{"compound": "Ti2NbRh2Al5", "space_group": "P4/mbm", "method": "r2SCAN meta-GGA", "reflectivity at 450 nm [%]": 49, "reflectivity at 550 nm [%]": 55, "reflectivity at 633 nm [%]": 56, "reflectivity at 650 nm [%]": 56}
{"compound": "Sr2IrZn3Ge4", "space_group": "P-4m2", "method": "r2SCAN meta-GGA", "reflectivity at 450 nm [%]": 55, "reflectivity at 550 nm [%]": 45, "reflectivity at 633 nm [%]": 54, "reflectivity at 650 nm [%]": 57}
{"compound": "Sr2IrAuN", "space_group": "P4/mmm", "method": "r2SCAN meta-GGA", "reflectivity at 450 nm [%]": 45, "reflectivity at 550 nm [%]": 53, "reflectivity at 633 nm [%]": 51, "reflectivity at 650 nm [%]": 50}
{"compound": "Ru2ZrGa", "space_group": "P4/mmm", "method": "r2SCAN meta-GGA", "reflectivity at 450 nm [%]": 48, "reflectivity at 550 nm [%]": 47, "reflectivity at 633 nm [%]": 41, "reflectivity at 650 nm [%]": 40}
{"compound": "Zr3SnC", "space_group": "Cmcm", "method": "r2SCAN meta-GGA", "reflectivity at 450 nm [%]": 46, "reflectivity at 550 nm [%]": 43, "reflectivity at 633 nm [%]": 46, "reflectivity at 650 nm [%]": 47}
{"compound": "CaAu8", "space_group": "I4/mmm", "method": "r2SCAN meta-GGA", "reflectivity at 450 nm [%]": 44, "reflectivity at 550 nm [%]": 69, "reflectivity at 633 nm [%]": 77, "reflectivity at 650 nm [%]": 77}
{"compound": "Mg4Rh2Cu", "space_group": "R-3m", "method": "r2SCAN meta-GGA", "reflectivity at 450 nm [%]": 58, "reflectivity at 550 nm [%]": 63, "reflectivity at 633 nm [%]": 66, "reflectivity at 650 nm [%]": 66}
{"compound": "TaWS4", "space_group": "Cmm2", "method": "r2SCAN+rVV10", "reflectivity at 450 nm [%]": 34, "reflectivity at 550 nm [%]": 30, "reflectivity at 633 nm [%]": 26, "reflectivity at 650 nm [%]": 25}
{"compound": "NbPd8Cu2", "space_group": "C2/m", "method": "r2SCAN meta-GGA", "reflectivity at 450 nm [%]": 63, "reflectivity at 550 nm [%]": 66, "reflectivity at 633 nm [%]": 69, "reflectivity at 650 nm [%]": 69}
{"compound": "Y2SnN", "space_group": "R-3m", "method": "r2SCAN meta-GGA", "reflectivity at 450 nm [%]": 54, "reflectivity at 550 nm [%]": 51, "reflectivity at 633 nm [%]": 53, "reflectivity at 650 nm [%]": 53}
{"compound": "BaSrCuGe3", "space_group": "Fmmm", "method": "r2SCAN meta-GGA", "reflectivity at 450 nm [%]": 43, "reflectivity at 550 nm [%]": 43, "reflectivity at 633 nm [%]": 42, "reflectivity at 650 nm [%]": 42}
{"compound": "Ta6NbRu2", "space_group": "C2/m", "method": "r2SCAN meta-GGA", "reflectivity at 450 nm [%]": 58, "reflectivity at 550 nm [%]": 61, "reflectivity at 633 nm [%]": 61, "reflectivity at 650 nm [%]": 62}
{"compound": "Ca2Rh2Zn15", "space_group": "R-3m", "method": "r2SCAN meta-GGA", "reflectivity at 450 nm [%]": 63, "reflectivity at 550 nm [%]": 65, "reflectivity at 633 nm [%]": 68, "reflectivity at 650 nm [%]": 69}
{"compound": "Pd4PtCu3", "space_group": "Immm", "method": "r2SCAN meta-GGA", "reflectivity at 450 nm [%]": 58, "reflectivity at 550 nm [%]": 65, "reflectivity at 633 nm [%]": 69, "reflectivity at 650 nm [%]": 69}
{"compound": "VNi9Ga2", "space_group": "P4/mmm", "method": "r2SCAN meta-GGA", "reflectivity at 450 nm [%]": 65, "reflectivity at 550 nm [%]": 68, "reflectivity at 633 nm [%]": 69, "reflectivity at 650 nm [%]": 70}
{"compound": "DyAl3", "space_group": "R-3m", "method": "r2SCAN meta-GGA", "reflectivity at 450 nm [%]": 63, "reflectivity at 550 nm [%]": 59, "reflectivity at 633 nm [%]": 58, "reflectivity at 650 nm [%]": 58}
{"compound": "DyCd2", "space_group": "P6/mmm", "method": "r2SCAN meta-GGA", "reflectivity at 450 nm [%]": 42, "reflectivity at 550 nm [%]": 46, "reflectivity at 633 nm [%]": 58, "reflectivity at 650 nm [%]": 59}
{"compound": "Hf2Fe3Pt", "space_group": "P6_3/mmc", "method": "r2SCAN meta-GGA", "reflectivity at 450 nm [%]": 57, "reflectivity at 550 nm [%]": 60, "reflectivity at 633 nm [%]": 58, "reflectivity at 650 nm [%]": 59}
{"compound": "La2AgAu3Si4", "space_group": "P-4m2", "method": "r2SCAN meta-GGA", "reflectivity at 450 nm [%]": 54, "reflectivity at 550 nm [%]": 50, "reflectivity at 633 nm [%]": 49, "reflectivity at 650 nm [%]": 49}
{"compound": "Y2Rh4In3", "space_group": "Cmce", "method": "r2SCAN meta-GGA", "reflectivity at 450 nm [%]": 49, "reflectivity at 550 nm [%]": 55, "reflectivity at 633 nm [%]": 57, "reflectivity at 650 nm [%]": 57}
{"compound": "ZrRh2", "space_group": "C2/m", "method": "r2SCAN meta-GGA", "reflectivity at 450 nm [%]": 54, "reflectivity at 550 nm [%]": 53, "reflectivity at 633 nm [%]": 53, "reflectivity at 650 nm [%]": 53}
{"compound": "Li2Sn5", "space_group": "P4/mbm", "method": "r2SCAN meta-GGA", "reflectivity at 450 nm [%]": 88, "reflectivity at 550 nm [%]": 88, "reflectivity at 633 nm [%]": 87, "reflectivity at 650 nm [%]": 87}
{"compound": "Ba2RhAu3Sn4", "space_group": "P-4m2", "method": "r2SCAN meta-GGA", "reflectivity at 450 nm [%]": 47, "reflectivity at 550 nm [%]": 52, "reflectivity at 633 nm [%]": 55, "reflectivity at 650 nm [%]": 56}
{"compound": "Zr2AuGe2", "space_group": "P4/mbm", "method": "r2SCAN meta-GGA", "reflectivity at 450 nm [%]": 51, "reflectivity at 550 nm [%]": 47, "reflectivity at 633 nm [%]": 49, "reflectivity at 650 nm [%]": 50}
{"compound": "Hf2CrAl", "space_group": "P4/mmm", "method": "r2SCAN meta-GGA", "reflectivity at 450 nm [%]": 58, "reflectivity at 550 nm [%]": 53, "reflectivity at 633 nm [%]": 52, "reflectivity at 650 nm [%]": 52}
{"compound": "EuAuIn4", "space_group": "Cmcm", "method": "r2SCAN meta-GGA", "reflectivity at 450 nm [%]": 66, "reflectivity at 550 nm [%]": 68, "reflectivity at 633 nm [%]": 69, "reflectivity at 650 nm [%]": 70}
{"compound": "LaAg5", "space_group": "P6/mmm", "method": "r2SCAN meta-GGA", "reflectivity at 450 nm [%]": 51, "reflectivity at 550 nm [%]": 63, "reflectivity at 633 nm [%]": 70, "reflectivity at 650 nm [%]": 71}
{"compound": "ZrPd6Pt2", "space_group": "P4_2/mnm", "method": "r2SCAN meta-GGA", "reflectivity at 450 nm [%]": 55, "reflectivity at 550 nm [%]": 57, "reflectivity at 633 nm [%]": 59, "reflectivity at 650 nm [%]": 60}
{"compound": "La2Cu3Ga5", "space_group": "P-4m2", "method": "r2SCAN meta-GGA", "reflectivity at 450 nm [%]": 50, "reflectivity at 550 nm [%]": 53, "reflectivity at 633 nm [%]": 54, "reflectivity at 650 nm [%]": 53}
{"compound": "BaSn2Bi3", "space_group": "Pmmn", "method": "r2SCAN+rVV10", "reflectivity at 450 nm [%]": 60, "reflectivity at 550 nm [%]": 59, "reflectivity at 633 nm [%]": 57, "reflectivity at 650 nm [%]": 58}
{"compound": "GeSb4Te4", "space_group": "P-3m1", "method": "r2SCAN+rVV10", "reflectivity at 450 nm [%]": 78, "reflectivity at 550 nm [%]": 73, "reflectivity at 633 nm [%]": 73, "reflectivity at 650 nm [%]": 74}
{"compound": "Y2IrSi", "space_group": "Amm2", "method": "r2SCAN meta-GGA", "reflectivity at 450 nm [%]": 55, "reflectivity at 550 nm [%]": 54, "reflectivity at 633 nm [%]": 55, "reflectivity at 650 nm [%]": 57}